DFT results

(101) surface of α-cristobalite SiO<sub>2</sub> with 4.9 Q³ silanols/nm², band of the O-C stretch of CH3 bonded to O (the 3rd highest in wavenumber of 3 such; one mode per cell) at the reacting site before the step O-Hf(OMe)3* → O-HfH(OMe)2* + H2C=O (earlier: Hf(OMe)4 monomer binds at O-H and loses OMe as MeOH), 1.6 nm² cell
functional: DFT (PBEsol)
average length of the stretching bonds: 1.422 Å